Computed values

We ran r2SCAN on r2SCAN+rVV10 geometries on a surface Hf atom (bonded to 6 O; 1.5 Å below the adsorbate-free surface's top heavy atom) beside the adsorbed product of the step O-H* + (O)2HfCl2* → (O)3HfCl* + HCl (earlier: HfCl4 binds at O-H and loses Cl as HCl, then the grafted group loses Cl as HCl to another O-H) on OH-terminated m-HfO₂(001) (7.6 bridging OH nm⁻²) (surface concentration Γ = 0.95 nm⁻²) (remark: the product may have lower forms) and found that its initial-state Bader charge of Hf (no core hole) is 2.61 e and its Bader charge on core-ionised Hf, counting the hole's positive charge is 2.75 e.